Within PBEsol, In6Ga4As5P3Sb2 [Cm] is found to have an E$_{mix}$ (ref. In$_3$Ga$_2$P$_4$Sb and In$_3$Ga$_2$As$_4$Sb, both R3m) of 5.558 meV atom⁻¹.